1. rhombohedral Pt2PdGe4 (10-11) surface [R-3m, no. 166], 10.2 Å slab: r2SCAN+SOC (remark: doubtful: it includes the strain energy of another functional's geometry) surface formation energy 0.82 J/m2
2. orthorhombic TaWMo (100) surface [Fmm2, no. 42], 4.8 Å slab: rev-vdW-DF2 (remark: doubtful: it includes the strain energy of another functional's geometry) surface formation energy 3.78 J/m2
3. orthorhombic Au2Ag (100) surface [Pnma, no. 62], 5.8 Å slab: r2SCAN meta-GGA surface formation energy 1.09 J/m2
4. triclinic Pd5Au4Ag2 (010) surface [P-1, no. 2], 14.5 Å slab: EAM (force field) surface formation energy 1.41 J/m2
5. tetragonal NiGe (001) surface [P4/nmm, no. 129], 4.8 Å slab: r2SCAN+rVV10 surface formation energy 1.29 J/m2
6. tetragonal WTi3C4 (100) surface [I4/mmm, no. 139], 10.7 Å slab: HSE06 hybrid DFT (remark: doubtful: it includes the strain energy of another functional's geometry) surface formation energy 1.67 J/m2
7. tetragonal W3GeSi5 (110) surface [I4mm, no. 107], 9.1 Å slab: PET-MAD-S 1.6 (machine-learned potential) surface formation energy 2.09 J/m2
8. trigonal Co2Pd3Ni (11-20) surface [P3m1, no. 156], 6.6 Å slab: DFT (PBEsol) surface formation energy 2.13 J/m2
9. tetragonal V4Al3 (100) surface [I4/mmm, no. 139], 7.8 Å slab: DFT (PBEsol) surface formation energy 2.52 J/m2
10. tetragonal K2PtH4 (100) surface [P42/mnm, no. 136], 5.6 Å slab: DFT (PBEsol) surface formation energy 0.22 J/m2
11. tetragonal Rh5Zn (101) surface [P4/mmm, no. 123], 10.5 Å slab: DFT (PBEsol) surface formation energy 2.53 J/m2
12. tetragonal RuRh2 (001) surface [I4/mmm, no. 139], 5.7 Å slab: HSE06 hybrid DFT (remark: doubtful: it includes the strain energy of another functional's geometry) surface formation energy 2.46 J/m2